CCSD(T)//ωB97X-D3(BJ) run on the gas-phase dissociative ionization e⁻ + AlMe(NMe3) → AlMe + NMe3⁺ + 2 e⁻ (remark: not checked against measurements) finished: thermochemical threshold energy at 0 K = 8.41 eV
transition-state theory with Eckart tunneling on PW6B95-D3(BJ)//ωB97X-D3(BJ) run on the gas-phase oxidative addition Ru(CH2CHCHCH2)(CO)2 + SiH4 → RuH(CH2CHCHCH2)(SiH3)(CO)2 (remark: the same calculation in ωB97M-V missed its lab check on rates; in ωB97M-V at 300 °C it's limited by collisions, so only an upper bound; a far lower saddle may exist; overstated, as the saddle lies below the reactants; may be far slower at low pressure) finished: log10 of the rate constant in cm³ molecule⁻¹ s⁻¹ (100 °C, high-pressure limit) = -9.4, log10 of the rate constant in cm³ molecule⁻¹ s⁻¹ (200 °C, high-pressure limit) = -9.3, log10 of the rate constant in cm³ molecule⁻¹ s⁻¹ (300 °C, high-pressure limit) = -9.3, log10 of the rate constant in cm³ molecule⁻¹ s⁻¹ (400 °C, high-pressure limit) = -9.4
HISS + transition-state theory with r²SCAN prefactors run on H at an interstitial site in amorphous In-Ga-Zn oxide (In:Ga:Zn = 1:1:2 at. ratio), structure 8, 162 atoms per cell (remark: a learned potential made the glass; the activation energy is too high, to judge by measurements) finished: log10 of the defect's diffusivity in cm²/s (at 100 °C, Fermi level at the conduction band minimum, with trapping at charge -1) = -17.2, log10 of the defect's diffusivity in cm²/s (at 200 °C, Fermi level at the conduction band minimum, with trapping at charge -1) = -13.9, log10 of the defect's diffusivity in cm²/s (at 300 °C, Fermi level at the conduction band minimum, with trapping at charge -1) = -11.8, log10 of the defect's diffusivity in cm²/s (at 400 °C, Fermi level at the conduction band minimum, with trapping at charge -1) = -10.4
RPBE//rev-vdW-DF2 run on the reaction Mo(NH)(CO)* → Mo(NH)* + CO* on Mo/N-terminated β-Mo2N(001) (remark: this method puts whole depositions too far uphill; the program warned about an electronic state) finished: reaction energy (each species adsorbed separately) = 0.35 eV
r²SCAN+rVV10 run on amorphous SiO_x (x = 1.75) in a supercell of composition Si40O70, one H2 molecule, static geometry at the minimum-energy site of one simulation cell, centre 3.04 Å from the closest atom of the guest-free glass, closest contact H···O = 2.78 Å (remark: the glass is a bond-switching model) finished: harmonic wavenumber of the guest with the glass held still (highest mode) = 4350 cm-1, harmonic wavenumber of the guest with the glass held still (2nd highest mode) = 280 cm-1, harmonic wavenumber of the guest with the glass held still (3rd highest mode) = 230 cm-1, harmonic wavenumber of the guest with the glass held still (4th highest mode) = 160 cm-1, harmonic wavenumber of the guest with the glass held still (5th highest mode) = 120 cm-1
PBEsol + Boltzmann transport with a constant mean free path run on Cu2Sr2O5 in Pbam, relaxed using the r2SCAN functional, c the shortest axis and b the longest (remark: the same calculation in r2SCAN missed its lab check; it has a gap, or nearly one, in some functional, so may be no metal; the mean Hall coefficient's sign depends on the scattering that is assumed; so anisotropic that a polycrystal's value can lie far from the mean) finished: ordinary weak-field Hall coefficient at 295 K (negative if electron-like) (field along a) = 0.616 ×10⁻¹⁰ m³/C, ordinary weak-field Hall coefficient at 295 K (negative if electron-like) (field along b) = 1.45 ×10⁻¹⁰ m³/C, ordinary weak-field Hall coefficient at 295 K (negative if electron-like) (field along c) = 33.8 ×10⁻¹⁰ m³/C, ordinary weak-field Hall coefficient at 295 K (negative if electron-like) (averaged over directions) = 11.9 ×10⁻¹⁰ m³/C
r²SCAN+rVV10 run on cluster of 2 W atoms on a WS2 monolayer, lowest-energy isomer identified, without surface reaction (remark: this method missed its lab check; rests on an intact structure that is metastable against reacting with the surface) finished: binding energy per atom against isolated adatoms (positive if bound) = 1.43 eV, energy to detach one atom as an isolated adatom = 2.86 eV, energy per atom relative to the bulk metal = 5.50 eV, binding energy per atom against free atoms (positive if bound) = 2.85 eV
r²SCAN+rVV10 run on brookite TiO2 with 1 Al for Ti and 1 Ta for Ti in 16 formula units, lowest in energy of the arrangements tried, cell shape and volume relaxed, space group P1 (remark: not checked against measurements; the brookite cell's phonons weren't tested) finished: shortest lattice constant = 5.128 Å, middle lattice constant = 5.437 Å, longest lattice constant = 9.159 Å, volume per formula unit = 31.92 Å³, largest displacement from an ideal site = 0.13 Å
r²SCAN with spin–orbit coupling run on Lu7Te in Cmcm, r2SCAN-optimized geometry with lattice parameters a < b < c (remark: a lower, magnetic state may exist) finished: ballistic conductance per area (across the (111) plane) = 0.419 ×10¹⁵ S/m²
scalar-relativistic PBE0 run on Ni–Te pair (neutral atoms, isolated), lowest state found, impact parameter b = 0, vs. Ecm (remark: not checked against measurements) finished: distance of closest approach (at 1 eV) = 1.784 Å, distance of closest approach (at 3 eV) = 1.706 Å, distance of closest approach (at 10 eV) = 1.549 Å, distance of closest approach (at 30 eV) = 1.347 Å, distance of closest approach (at 100 eV) = 1.092 Å, distance of closest approach (at 300 eV) = 0.866 Å
r²SCAN run on interfacial Al in the Rh(111)/Si3N4(0001) coincidence interface (beta polymorph of Si3N4), site of lowest segregation energy, one solute atom per 1.56 nm², near-coincidence match of 25:3 surface cells, in-plane rotation 30°, misfit accommodated by straining Si3N4 2% and 2% (remark: an idealized interface, with no sites tried inside the Si3N4) finished: shortest Al-Rh distance from the solute = 2.66 Å, Bader charge of the Al solute = 2.14 e, Hirshfeld magnetic moment of the Al solute = 0.00 μB, Voronoi volume of the Al solute = 13.6 Å³
harmonic transition-state theory on rev-vdW-DF2 run on reaction Mo(CH2CHCH2)Cp(CO)2* + H* → MoCp(CO)2* + CH3CHCH2* on Mo(110) (remark: this method missed its lab check on barriers; only an estimate, as no saddle converged) finished: log10 of the forward rate constant in s⁻¹ (200 °C, per site at unit coverages) = -3.2, log10 of the forward rate constant in s⁻¹ (300 °C, per site at unit coverages) = -0.1, log10 of the forward rate constant in s⁻¹ (400 °C, per site at unit coverages) = 2.1, log10 of the backward rate constant in s⁻¹ (300 °C, per site at unit coverages) = -5.9
ωB97M(2)//PBE0-D3(BJ) run on gas-phase reaction Zr(CH2SiMe3)(NMe2)3 → Zr(NMe2)3 + CH2SiMe3 (remark: not checked against measurements) finished: bond dissociation enthalpy at 298 K = 325.4 kJ/mol
transition-state theory on optB88-vdW//r²SCAN+rVV10 run on non-crystalline SiO2 with 4.1 surface OH groups per square nanometer, reaction [C7H17NO2Si]H* + HfCl4 → [C7H17NO2Si]HfCl3* + HCl at a full inhibitor layer of (3-aminopropyl)triethoxysilane (bound by APTES + H* → SiC7H18NO2* + C2H6O; 1.4 per nm²), less one molecule per cell,, at a gas pressure of 10 Pa, in a 1.45 nm² simulation cell (remark: not checked against measurements; no saddle was found; one patch of a glass that a learned potential made; the products lie above the transition state; the slab has a lower form; with estimated vibrations) finished: log10 of the net rate per site in s⁻¹, ignoring competing reactions (150 °C) = -13.7, log10 of the net rate per site in s⁻¹, ignoring competing reactions (250 °C) = -8.6, log10 of the net rate per site in s⁻¹, ignoring competing reactions (350 °C) = -5.2
r²SCAN+rVV10 run on AsH3 adsorbate on a substrate-free MoS2 monolayer, 0.72 intact molecules per nm² finished: net Bader charge on the adsorbate = 0.01 e, vacuum level shift on adsorption = -0.05 eV
r²SCAN run on alpha-Al2O3 in R-3c, F on O's site next to Ge on Al's site, charge 0 (remark: such values missed their lab check, which had only other elements) finished: initial-state Al 2p binding-energy shift from the perfect crystal (one atom 2.3 Å from the defect's centre) = 0.30 eV, initial-state Al 2p binding-energy shift from the perfect crystal (one atom 2.4 Å from the defect's centre) = 0.28 eV, initial-state Al 2p binding-energy shift from the perfect crystal (one atom 2.6 Å from the defect's centre) = 0.37 eV